Computed values

C$_{20}$H$_{28}$Cl$_{2}$O$_{4}$ (P2$_{1}$/c, no. 14) was studied in rVV10, where its arithmetic mean of the Voigt and Reuss shear moduli equals 4.75 GPa, its VRH-averaged elastic modulus E equals 12.71 GPa and its Hill-averaged Poisson ratio equals 0.338. Within PET-OMat-S (machine-learned potential), FePdNi6 (P4/mmm) is found to have an arithmetic mean of the Voigt and Reuss shear moduli of 84.97 GPa, a VRH-averaged elastic modulus E of 221.0 GPa, a c$_{11}$ of 311.6 GPa, a c$_{12}$ of 86.78 GPa, a c$_{13}$ of 153.8 GPa and a c$_{33}$ of 248.2 GPa.